CuHfZr (P4/mmm, No. 123) / r²SCAN / calculated electronic band gap 0.00 eV
In6TeSe2S3 (P3m1) / r2SCAN+D3(BJ) / volume per atom 28.9 Å3/atom
Cs4K2PSb (P-6m2, No. 187) / GGA-PBEsol (remark: doubtful: the gap is so narrow that the bands may be inverted) / hole effective mass m_h* harmonically averaged over directions 1.325 mₑ
NaSe2Tm (R-3m, No. 166) / LDA / density of states within about 0.2 eV of the Fermi energy 3.743 states/eV per atom / Fermi velocity averaged over the Fermi surface 0.447 10⁵ m/s / spin polarisation of the electronic states near the Fermi level -90.93 % / highest spin moment of any atom 1.558 μB